rhombohedral KMg2Cd2As3 (R-3m), (11-20) facet, 8.8 Å film
functional: HISS
ionisation energy: 4.99 eV

orthorhombic Ga2AlN2As (Imm2), (100) facet, 3.4 Å film
functional: GGA-PBEsol
ionisation energy: 3.83 eV

Ba2AuP, (110) film, about 8 Å thick (on the ordered crystal's own axes)
functional: LDA
ionisation energy: 3.20 eV

cubic PbS2 (Pa-3), (110) facet, 9.7 Å film
functional: HSE12
ionisation energy: 5.10 eV